fully passivated Si(100)-2×1 with one OH on each dimer atom along one side of the row and one H on each along the other, band of the Si-O stretch of OH bonded to Hf and Si (one mode per cell) at the reacting site before the step O-H* + O-HfCl3* → (O)2HfCl2* + HCl (earlier: HfCl4 binds at O-H and loses Cl as HCl), 1.2 nm² cell by rev-vdW-DF2 => d_avg of the bonds involved in the stretching mode 1.739 Å
non-crystalline Al2O3 layer over a non-crystalline InGaZnO4 underlayer, added Sn atom (bonded to 5 O at 1.96 to 2.13 Å; 0.5 Å into the amorphous InGaZnO4 from the interface) at Sn on Ga's site with added H (charge +2; 1.1 Å into the amorphous InGaZnO4 from the interface) in a stack by HSE06 (remark: one small model of the interface; includes a wider rearrangement of the stack) => IAO atomic charge of tin in the electronic ground state 1.77 e
4H-SiC in P63mc, interstitial iridium, 4H polytype, charge +3, atom: C with 4 Si at 1.92 to 2.02 Å and 1 Ir at 2.21 Å, 2.2 Å from the defect by PBEsol ΔSCF on r²SCAN geometries (remark: such values missed their lab check) => C 1s binding energy shift with respect to the corresponding site in the pristine bulk 2.13 eV, C 1s binding energy minus its site-averaged value in the defect-free lattice 2.15 eV
a-InGaZnO (In:Ga:Zn = 1:2:1), Ga atom (bonded to 5 O at 1.89 to 1.97 Å), defect-free, quenched sample 7 by r2SCAN (remark: such values missed their lab check; a learned potential made the glass) => C_Q(⁷¹Ga) -9.8 MHz, quadrupole asymmetry parameter η 0.63